Calculated properties

HCOOH* → HCO* + OH* elementary step on rhodium (211) with 1.7 acac ligands per square nanometre, 1.78 nm² cell, acac: acetylacetonate | rev-vdW-DF2 (remark: this method missed its lab check on clean surfaces' barriers) | forward activation barrier from the adsorbed reactant: 0.49 eV | reverse E_a relative to isolated adsorbed products: 1.09 eV